unsupported (110) nanosheet comprising 7 cationic layers of orthorhombic Pca21-Hf0.5Zr0.5O2, polar axis along c, alternating Hf and Zr planes, clean surfaces; r2SCAN+rVV10 (remark: not checked against measurements); mean cation Bader charge in cation layer 7 (counted from the face with the higher vacuum level): 2.59 e